Computed values

Mo3SnN (Pm-3m); r2SCAN; PDOS(EF) of molybdenum 4d orbitals per eV per atom of Mo: 0.82; PDOS(EF) of tin 5s orbitals per eV per atom of Sn: 0.002; PDOS(EF) of tin 5p orbitals per eV per atom of Sn: 0.045; PDOS(EF) of nitrogen 2p orbitals per eV per atom of N: 0.027
YCo2Al3 (Imma); r2SCAN; PDOS(EF) of yttrium 4d orbitals per eV per atom of Y: 0.70; PDOS(EF) of cobalt 3d orbitals per eV per atom of Co: 0.69; PDOS(EF) of aluminum 3p orbitals per eV per atom of Al: 0.24
NbCoRhPd (Pmmm); r2SCAN; PDOS(EF) of niobium 4d orbitals per eV per atom of Nb: 0.47; PDOS(EF) of cobalt 3d orbitals per eV per atom of Co: 0.51; PDOS(EF) of rhodium 4d orbitals per eV per atom of Rh: 0.25; PDOS(EF) of palladium 4d orbitals per eV per atom of Pd: 0.20
MgCo4Zn8 (I4/mmm); r2SCAN; PDOS(EF) of cobalt 3d orbitals per eV per atom of Co: 0.39; PDOS(EF) of zinc 3d orbitals per eV per atom of Zn: 0.007
Ti2CBi (R-3m); r2SCAN; PDOS(EF) of titanium 3d orbitals per eV per atom of Ti: 1.08; PDOS(EF) of carbon 2p orbitals per eV per atom of C: 0.044; PDOS(EF) of bismuth 6s orbitals per eV per atom of Bi: 0.025; PDOS(EF) of bismuth 6p orbitals per eV per atom of Bi: 0.37
ordered Zr1.5Ti0.5In (Cmmm); r2SCAN; PDOS(EF) of zirconium 4d orbitals per eV per atom of Zr: 0.90; PDOS(EF) of titanium 3d orbitals per eV per atom of Ti: 0.82; PDOS(EF) of indium 5s orbitals per eV per atom of In: 0.020; PDOS(EF) of indium 5p orbitals per eV per atom of In: 0.32
WFeNiIr (I-4m2); r2SCAN; PDOS(EF) of tungsten 5d orbitals per eV per atom of W: 0.60; PDOS(EF) of iron 3d orbitals per eV per atom of Fe: 0.53; PDOS(EF) of nickel 3d orbitals per eV per atom of Ni: 0.32; PDOS(EF) of iridium 5d orbitals per eV per atom of Ir: 0.27
W4Cr5 (I4/mmm); r2SCAN; PDOS(EF) of tungsten 5d orbitals per eV per atom of W: 0.25; PDOS(EF) of chromium 3d orbitals per eV per atom of Cr: 0.19